First-principles data

zabuyelite (Li2CO3) (C2/c), -0.75% biaxial strain in the (100) plane
functional: PBE
lowest Γ-point phonon frequency excluding acoustic modes (imaginary reported as negative): 94.78 cm⁻¹
one-third of the trace of the high-frequency dielectric tensor: 2.398
mean long-wavelength refractive index: 1.548
observed: unstrained Li2CO3 (monoclinic, C2/c): refractive index 1.43 (at 589 nm, lower of two listed values)

InTaS2Se2 (Pm)
functional: PET-MAD-S 1.6+D3(BJ) (machine-learned potential)
remark: without LO-TO splitting
highest phonon wavenumber at q = 0 (without LO–TO splitting): 334 cm⁻¹

ordered Hf0.6Zr0.4Se2 (P-3m1, No. 164)
functional: MACE-MPA-0+D3(BJ) (machine-learned potential)
ΔEf: -1.4 eV per atom

ordered PbS0.75Se0.25 (R-3m, No. 166)
functional: LDA
lowest Γ-point phonon frequency excluding acoustic modes (imaginary reported as negative): -30.78 cm⁻¹